DFT results

compound & space group & method & result & measured \\
\hline
Ba3Sr3Ga4 & Amm2 & r²SCAN & ρ 4.27 g/cc & - \\
TaPd6Ag3 & P21/m & r²SCAN & ρ × λ (worst axis) 30.5 ×10⁻¹⁶ Ω m² & - \\
K$_{3}$AlP$_{2}$O$_{8}$ & C2/m & r²SCAN & conduction-band effective mass 0.51 m0 & - \\
SrBiPtO6 & P312 & r²SCAN & number of 6s electrons per bismuth atom in filled states 1.1; barycentre of the filled part of the Bi 6s band referenced to the Fermi energy -8.99 eV; number of 6p electrons per bismuth atom in filled states 1.1; barycentre of the filled part of the Bi 6p band referenced to the Fermi energy -4.34 eV; number of 5d electrons per platinum atom in filled states 7.2; barycentre of the filled part of the Pt 5d band referenced to the Fermi energy -4.44 eV & - \\
Sc3Rh2IrSn3 & P-62m & r²SCAN & plasma energy ħω_p 3.30 eV; square root of the mean-square Fermi velocity 3.68 ×10⁵ m/s; product of electrical resistivity ρ and carrier mean free path λ 18.1 ×10⁻¹⁶ Ω m²; minimum unscreened plasma frequency 3.10 eV; largest principal plasma frequency 3.67 eV; electrical resistivity times electron mean free path (ρ·λ) for transport along the best axis 15.7 ×10⁻¹⁶ Ω m² & - \\
PtZrSb & Pnma & r²SCAN & ⟨V$_{Bader}$⟩(Zr) 15.1 Å³; ⟨V$_{Bader}$⟩(Pt) 23.5 Å³; ⟨V$_{Bader}$⟩(Sb) 21.8 Å³ & - \\
Ag$_{3}$Ba$_{2}$P$_{4}$ & Ibam & r²SCAN & interband contribution to ε$_{2}$ at 0.5 eV 8.9; interband contribution to ε$_{2}$ at 0.75 eV 3.5; interband contribution to ε$_{2}$ at 1 eV 2.6; interband contribution to ε$_{2}$ at 1.25 eV 4.1; interband contribution to ε$_{2}$ at 1.5 eV 4.6; interband contribution to ε$_{2}$ at 2 eV 5.6 & - \\
TlH$_{2}$F$_{8}$As & C2/m & r2SCAN shifted to the HSE06 gap & refractive index in the long-wavelength limit 1.47; high-frequency dielectric constant 2.16; n(589 nm) 1.48; long-wavelength refractive-index anisotropy 0.041; Δn at 589 nm 0.042; Abbe number V$_{d}$ 55 & - \\
stannite Cu2CdSiTe4 & I-42m & r2SCAN+rVV10 & shear modulus 23.7 GPa; Young's modulus 62.4 GPa; lateral contraction ratio ν 0.32; ρ 5.86 g/cc; bulk modulus 56.7 GPa; universal anisotropy index A^U 0.82 & density 5.8811 g/cm³ (tetragonal, calculated from X-ray cell) \\
VCu$_{2}$KS$_{4}$ & Ama2 & r²SCAN & number of 3p electrons per potassium atom in filled states 6.0; VBM-referenced center of mass of the occupied K 3p partial DOS -13.96 eV; number of 3d electrons per copper atom in filled states 9.6; VBM-referenced center of mass of the occupied Cu 3d partial DOS -2.46 eV; number of 3d electrons per vanadium atom in filled states 3.9; VBM-referenced center of mass of the occupied V 3d partial DOS -2.98 eV & - \\
Ga$_{2}$Zn$_{5}$La$_{5}$ & C2/m & r²SCAN & real part of the dielectric constant at a wavelength of 633 nm -3.5; ε″(633 nm) 20 & - \\
PtGeSe & P2$_{1}$3 & r2SCAN shifted to the HSE06 gap & refractive index in the long-wavelength limit 4.32; high-frequency dielectric constant 18.6; n(589 nm) 5.98; direct absorption edge (α = 1 μm⁻¹) 1.56 eV; calculated offset of the absorption onset above the band gap 0.47 eV; direct absorption edge (α = 10 μm⁻¹) 1.63 eV & - \\
normal spinel zinc ferrite & - & HSE06 & calculated energy gap 2.84 eV & band gap 1.96 eV \\
SrAgC$_{2}$O$_{6}$ & C2/c & r²SCAN & EFG tensor eigenvalue V$_{zz}$ for C 2.96 ×10²¹ V/m²; electric field gradient asymmetry η at the carbon nucleus 0.14 & - \\
RaIF & P4/nmm & r2SCAN+rVV10 & conduction-band effective mass 0.46 m0 & - \\
LiNbO3-type lithium osmate & - & r²SCAN & hole effective mass in the ab plane 1.2 m0; m$_{h}$* along c 0.99 m0 & - \\
DyPt2Si2 & No. 129 & r²SCAN & spectral width of the indefinite-permittivity range 0.00 eV; average interband ε₂ between 800 and 2500 nm 22 & - \\
Ga$_{5}$Rh$_{2}$Sc$_{5}$ & Immm & r²SCAN & first-neighbor distance r(Rh–Ga) 2.50 Å; shortest Ga–Ga distance 2.53 Å; first-neighbor distance r(Sc–Rh) 2.77 Å & - \\
WNb$_{2}$Se$_{2}$S$_{4}$ & Cm & r2SCAN+rVV10 & EFG tensor eigenvalue V$_{zz}$ for Se -9.28 ×10²¹ V/m²; electric field gradient asymmetry η at the selenium nucleus 0.68 & - \\
IrNa$_{2}$KCl$_{6}$ & R3 & r2SCAN+rVV10 shifted to the HSE06 gap & refractive index in the long-wavelength limit 1.76; high-frequency dielectric constant 3.08; n(589 nm) 1.79; long-wavelength refractive-index anisotropy 0.007; Δn at 589 nm 0.009; Abbe number V$_{d}$ 30 & - \\
ScMnRh6 & P4/mmm & r²SCAN & Sc 3d partial density of states at the Fermi level per eV per Sc atom 0.32; Mn 3d partial density of states at the Fermi level per eV per Mn atom 0.38; Rh 4d partial density of states at the Fermi level per eV per Rh atom 0.83 & - \\
tin(IV) fluoride & I4/mmm & GW (G₀W₀@r2SCAN) & calculated E$_{g}$ (direct) 7.91 eV; quasi-particle pole strength at the valence band top 0.78; quasiparticle weight at the conduction band minimum 0.86; calculated electronic band gap E$_{g}$ with SOC included 7.73 eV; calculated lowest direct energy gap with spin–orbit effects 7.90 eV & - \\
Zn$_{9}$Ag$_{2}$Sc$_{3}$ & Immm & r²SCAN & ⟨V$_{Bader}$⟩(Sc) 12.5 Å³; ⟨V$_{Bader}$⟩(Ag) 20.2 Å³; ⟨V$_{Bader}$⟩(Zn) 17.1 Å³ & - \\
V$_{2}$NpRb$_{3}$Se$_{6}$ & C2/m & r2SCAN+rVV10 & magnetic polarization J 0.29 T; spin polarization at E$_{F}$ 100 % & - \\